Q: What does optB86b-vdW give for monoclinic In₄NAs₃ (space group Cm) (remark: doubtful: it includes the strain energy of another functional's geometry)?
A: The E_f is 0.0 eV/atom.

Task: estimate the PET-OMat-S (machine-learned potential) result for monoclinic Mg₂CoZnCu₂ (space group C2/m).
Answer: E_f -0.1 eV/atom

Q: What does rev-vdW-DF2 give for tetragonal HfPt₆Ga (space group P4/mmm)?
A: The E_f is -0.8 eV/atom.

Q: What does r2SCAN+rVV10 give for monoclinic HgSb₂S₄ (space group C2/m)?
A: The E_f is -0.4 eV/atom.

Q: What does r²SCAN give for orthorhombic RbLiCu₂Br₄ (space group I222)?
A: The E_f is -1.2 eV/atom.

Task: estimate the TPSS result for MgBeSnPbP2As2 (space group P1).
Answer: E_f -0.2 eV/atom

Task: estimate the LDA result for rhombohedral ScIn₃O₆ (space group R3) (remark: doubtful: it includes the strain energy of another functional's geometry).
Answer: E_f -2.4 eV/atom

Task: estimate the PET-OMat-S (machine-learned potential) result for monoclinic BaSr₂CaS₄ (space group P2/m).
Answer: E_f -2.1 eV/atom